| Formula | Symmetry | System | Method | Result | lab value |
|---|---|---|---|---|---|
| PtPb3P2 | P1 | - | LAK | density of states within about 0.4 eV of the Fermi level 0.301 states/eV per atom | - |
| Fe | I4/mmm | -3% biaxial strain in the (100) plane | r²SCAN | density of states within about 0.4 eV of the Fermi level 1.081 states/eV per atom; largest spin moment on one atom 2.356 μB | unstrained Fe (γ, Fm-3m): ordered moment = 0.7 μB (for Fe, neutron diffraction) |
| TaNbSe5 | P2/m | - | r²SCAN | density of states within about 0.4 eV of the Fermi level 0.561 states/eV per atom | - |
| CaCl2-type VO2 | Pnnm | - | SCAN | density of states within about 0.4 eV of the Fermi level 0.443 states/eV per atom; spin polarisation near the Fermi level 99.40 %; largest spin moment on one atom 1.107 μB | - |
| Pt2Ge3 | Pnma | +1.6% uniaxial strain parallel to [001] | GGA-PBEsol | density of states within about 0.4 eV of the Fermi level 0.256 states/eV per atom; energy relative to the unstrained cell 2.158 meV/atom; uniaxial stress, positive in tension 2.582 GPa | - |
| CoAl5 | R-3c | - | GGA-PBEsol | density of states within about 0.4 eV of the Fermi level 0.556 states/eV per atom; shear modulus (Hill average) 22.14 GPa; Young's modulus (Hill average) 62.32 GPa; elastic constant C11 181.1 GPa; elastic constant C12 81.79 GPa; elastic constant C13 83.04 GPa | - |
| YGa3 | Pm-3m | - | LDA+U | density of states within about 0.4 eV of the Fermi level 0.357 states/eV per atom | - |
| LiY2Zn8In | Pmmm | - | PBE+SOC | density of states within about 0.4 eV of the Fermi level 0.473 states/eV per atom | - |